When the Ga_N defect in wurtzite gallium nitride (charge +2, spin 1, about C3v symmetry, nucleus: Ga with 4 N at 1.92 to 1.95 Å, 5.01 Å from the atom with the most spin, mean of 6 alike) is calculated with r²SCAN on HSE06 geometries, the CQ(⁶⁹Ga) is -9.24 MHz and the atomic spin population (Voronoi partitioning) is 0.008 electrons.